DFT results

Calculations on interstitial hydrogen in cubic Sr<sub>2</sub>Pd<sub>6</sub>B [Fm-3m, No. 225] with DFT-PBEsol yield a binding energy of a single interstitial H atom of 0.21 eV, a relaxation volume of one H interstitial of 2.8 Å^3 and a Δμ<sub>tot</sub> of the cell upon incorporation of a single H atom of 0.00 Bohr magnetons.